Calculated properties

1. H-covered Ge(111), reaction GaCl3(g) + H* → GaCl2* + HCl(g) (exchange with a surface group; the two bonds swap partners) at a surface Ge atom, 1.25 nm² cell: r2SCAN+rVV10 (remark: not checked against measurements) reactant adsorption energy (negative if bound) -0.68 eV, energy change on going from the separated reactants to the separated products 0.05 eV, E_rxn with the gaseous product still adsorbed, relative to the separated reactants -0.32 eV, desorption energy E_des (gaseous product) 0.37 eV
2. monoclinic HfO2(-111) hydroxylated to 2.3 terminal OH/nm² and 2.3 bridging OH/nm², reaction O-H* + GeBr4 → O-GeBr3* + HBr (first ligand exchange), 1.31 nm² surface cell: r2SCAN+rVV10 (remark: not checked against measurements; other bonds change too) E_ads before reaction (negative = bound) -1.21 eV, final-state energy with the by-product desorbed, referenced to the isolated reactants -0.35 eV, net energy change for adsorption plus surface reaction, starting from separated reactants and excluding product desorption -0.86 eV, desorption energy of the gaseous byproduct 0.52 eV
3. otherwise clean AlN(11-20), reaction H2O(g) + H* → OH* + H2(g) (exchange with a surface group; the molecule's H atom bonds to the surface group's H atom, and the rest of the molecule stays on the surface) at a surface Al atom, 1.07 nm² cell: r2SCAN+rVV10 (remark: not checked against measurements) E_ads before reaction (negative = bound) -2.15 eV, final-state energy with the by-product desorbed, referenced to the isolated reactants -0.67 eV, net energy change for adsorption plus surface reaction, starting from separated reactants and excluding product desorption -0.95 eV, desorption energy of the gaseous byproduct 0.28 eV
4. 4H-SiC(0001) with a monolayer of H (one on each outermost Si atom), etch step (*C)3Si• + HF(g) → (*C)3SiF + H(g) (the dangling bond taking F from HF), 0.98 nm² supercell: rev-vdW-DF2//r2SCAN+rVV10 (remark: not checked against measurements; on the hexagonally stacked one of this polytype's two terraces) E_ads of the reactant (negative if bound) -0.20 eV, ΣE(isolated products) − ΣE(isolated reactants) -0.45 eV, energy of reaction from infinitely separated reactants to surface-bound products prior to desorption -0.38 eV
5. α-cristobalite SiO2(101) with 4.9 single silanols per nm², reaction O-Ni(iPr-amd)* + H2S → O-Ni(SH)* + HiPr-amd (co-reactant's ligand exchange; following O-H* + Ni(iPr-amd)2 → O-Ni(iPr-amd)* + HiPr-amd; the grafted Ni is bonded to one O and one OH of the surface; iPr-amd = N,N'-diisopropylacetamidinato), 1.63 nm² cell: HSE06-D3(BJ)//r2SCAN+rVV10 (remark: not checked against measurements; the reference surface isn't in its lowest form; the reference surface relaxed to a lower form) reactant adsorption energy (negative if bound) -0.54 eV, energy change on going from the separated reactants to the separated products 0.15 eV, E_rxn with the gaseous product still adsorbed, relative to the separated reactants -0.81 eV, desorption energy E_des (gaseous product) 0.96 eV
6. Si0.5Ge0.5(100)-2×1 capped with one Cl per dimer atom, etch step Cl(g) → Cl (on the site's own Ge), with none of the surface's bonds parted, though Ge-Ge is stretched to 3.0 Å (the first reaction of Cl• near the Ge-Si dimer bond of (*Ge)2(*SiCl)GeCl), Ge site with starting neighbours Cl 2.16 Å, Ge 2.44 Å, Ge 2.45 Å, Si 2.47 Å, cell area 1.22 nm²: rev-vdW-DF2//r2SCAN+rVV10 (remark: not checked against measurements; one random arrangement of the alloy; without the halogen atom's spin-orbit coupling) reactant adsorption energy before reaction (negative means binding) -0.36 eV
7. bare GaSb(110) surface, reaction NH3(g) → NH2* + H* (dissociative adsorption; NH2 goes to the Ga atom and H to the Sb atom) at two bonded surface atoms (bare Ga and bare Sb), surface cell area 1.58 nm²: r2SCAN+rVV10 (remark: not checked against measurements) reactant adsorption energy (negative if bound) -1.22 eV, E(product) − E(separated reactants) 0.26 eV
8. (111) surface of silicon with every outermost atom terminated by a single hydrogen atom, etch step (*Si)3Si(CH3) + HF(g) → (*Si)2SiF(CH3) + *SiH (HF breaking the Si-Si back bond), 1.15 nm² supercell: rev-vdW-DF2//r2SCAN+rVV10 (remark: not checked against measurements) E_ads of the reactant (negative if bound) -0.16 eV, energy change on forming the product from the separated reactants -0.11 eV
9. a-InGaZnO4 slab with a surface OH concentration of 6.9 per nm², reaction O-H* + Zr(NEtMe)4 → O-Zr(NEtMe)3* + HNEtMe (first ligand exchange), 1.16 nm² surface cell: RPBE//r2SCAN+rVV10 (remark: not checked against measurements; crowded by its periodic images; one patch of a glass that a learned potential made) E_ads before reaction (negative = bound) 0.55 eV
10. uncovered InAs(110) surface, reaction MeOH → OMe* + H* (dissociative adsorption), surface cell area 1.57 nm²: RPBE//r2SCAN+rVV10 (remark: not checked against measurements) reactant adsorption energy (negative if bound) -0.31 eV, E(product) − E(separated reactants) 0.75 eV, energy of the product at the best site found, relative to the separated reactants 0.38 eV
11. uncovered TiN(100) surface, reaction W(NtBu)2(NMe2)2 → W(NtBu)2(NMe2)* + NMe2* (dissociative adsorption), surface cell area 1.16 nm²: RPBE//r2SCAN+rVV10 (remark: not checked against measurements) reactant adsorption energy (negative if bound) 1.02 eV, E(product) − E(separated reactants) 1.59 eV, energy of the product at the best site found, relative to the separated reactants 0.66 eV
12. β-Si3N4(0001) with 6.0 NH2 and 6.0 NH per nm², reaction N-SiHCl2* + NH2 → N-SiCl2* + NH3 (hydrogen abstraction by a radical; following N-H* + SiHCl3 → N-SiHCl2* + HCl; the grafted Si is bonded to one NH of the surface), 1.50 nm² cell: rev-vdW-DF2//r2SCAN+rVV10 (remark: not checked against measurements; no other adsorption site was searched) E_ads before reaction (negative = bound) -0.26 eV